defect chalcopyrite ZnGa2S4 (I-4, no. 82), -1% [100] uniaxial strain | HSE06@PBE | calculated energy band gap: 3.45 eV
Hf3P4 (I-43d) | r²SCAN | calculated energy band gap: 0.00 eV
PbGePBr (Pmn21), -1% biaxial strain in the (010) plane | rev-vdW-DF2 | calculated energy band gap: 0.38 eV
monoclinic ordered Mg0.2Cd0.8O (Cm, no. 8), at 10 gigapascals | GGA-PBEsol (remark: doubtful: the gap is so narrow that the bands may be crossed or inverted) | calculated energy band gap: 0.10 eV